First-principles data

* Pb2CdSe2Te (space group P-3m1): HSEsol calculated widest band gap in the vicinity of the Fermi level 0.888 eV, calculated HOMO-LUMO energy gap ΔEHL 0.888 eV
* Ba2LaTaO6 (space group No. 148), cesium replacing barium, 25% Cs substitution: HSE06 (remark: doubtful: the cell isn't fully relaxed) calculated widest band gap in the vicinity of the Fermi level 4.763 eV, calculated HOMO-LUMO energy gap ΔEHL 0.000 eV, total magnetic moment per cell 1 μB, highest spin moment of any atom 0.287 μB